Crystal & Space group & System & Method & Remark & Result \\
\hline
InIr$_{4}$Y$_{5}$ & P4/mmm & neutral Ir vacancy (VIr) (13-fold site), 40-atom supercell, elemental reference states & DFT-PBEsol & - & defect formation energy 1.4 eV \\
Ta$_{2}$HfSe$_{6}$ & C2/m & nanosheet, 1 layer thick & HSE06+D3(BJ) & doubtful: it includes the strain energy of another functional's geometry & energy of formation -0.9 eV/atom \\
Cd$_{2}$Th(10-11) & P6/mmm & 13.3 Å thick film & mBEEF & doubtful: it includes the strain energy of another functional's geometry & surface energy 0.9 J/m2 \\
Ir$_{3}$TiLa$_{2}$Si$_{4}$ & C222 & In-for-Si substitution (InSi) (site 2 of 3), 1 out of 12 & r2SCAN+SOC & doubtful: it includes the strain energy of another functional's geometry & substitution energy 1.6 eV \\